Ca2Rh2Cu (space group Immm) by DFT (r2SCAN) => plasma frequency 3.68 eV, rms Fermi velocity 4.58 ×10⁵ m/s, resistivity times mean free path 19.4 ×10⁻¹⁶ Ω m², lowest plasma frequency 2.04 eV, highest plasma frequency 5.36 eV, resistivity times mean free path along best axis 10.4 ×10⁻¹⁶ Ω m²
Ca7Rh20B14 (space group Fmmm) by DFT (r2SCAN) => plasma frequency 2.89 eV, rms Fermi velocity 4.65 ×10⁵ m/s, resistivity times mean free path 28.5 ×10⁻¹⁶ Ω m², lowest plasma frequency 2.62 eV, highest plasma frequency 3.20 eV, resistivity times mean free path along best axis 23.7 ×10⁻¹⁶ Ω m²
TaRh6Be5 (space group Immm) by DFT (r2SCAN) => plasma frequency 4.34 eV, rms Fermi velocity 6.10 ×10⁵ m/s, resistivity times mean free path 16.8 ×10⁻¹⁶ Ω m², lowest plasma frequency 3.59 eV, highest plasma frequency 5.21 eV, resistivity times mean free path along best axis 12.2 ×10⁻¹⁶ Ω m²
Sc2MgCu2 (space group P4/mbm) by DFT (r2SCAN) => plasma frequency 3.90 eV, rms Fermi velocity 3.13 ×10⁵ m/s, resistivity times mean free path 11.4 ×10⁻¹⁶ Ω m², lowest plasma frequency 3.41 eV, highest plasma frequency 4.72 eV, resistivity times mean free path along best axis 8.17 ×10⁻¹⁶ Ω m²
KTi8O16 (space group P-1) by r²SCAN+U => plasma frequency 0.22 eV, rms Fermi velocity 0.54 ×10⁵ m/s, resistivity times mean free path 626 ×10⁻¹⁶ Ω m², lowest plasma frequency 0.13 eV, highest plasma frequency 0.26 eV, resistivity times mean free path along best axis 403 ×10⁻¹⁶ Ω m²
InW3O9 (space group P6mm) by r²SCAN+U => plasma frequency 3.39 eV, rms Fermi velocity 7.56 ×10⁵ m/s, resistivity times mean free path 32.4 ×10⁻¹⁶ Ω m², lowest plasma frequency 2.64 eV, highest plasma frequency 4.54 eV, resistivity times mean free path along best axis 18.5 ×10⁻¹⁶ Ω m²
Nb2CS MAX phase by DFT (r2SCAN) => plasma frequency 4.94 eV, rms Fermi velocity 5.27 ×10⁵ m/s, resistivity times mean free path 11.8 ×10⁻¹⁶ Ω m², lowest plasma frequency 2.92 eV, highest plasma frequency 5.69 eV, resistivity times mean free path along best axis 9.15 ×10⁻¹⁶ Ω m²
Ca2FeSn2 (space group C2/m) by DFT (r2SCAN) => plasma frequency 0.78 eV, rms Fermi velocity 1.68 ×10⁵ m/s, resistivity times mean free path 146 ×10⁻¹⁶ Ω m², lowest plasma frequency 0.74 eV, highest plasma frequency 0.83 eV, resistivity times mean free path along best axis 121 ×10⁻¹⁶ Ω m²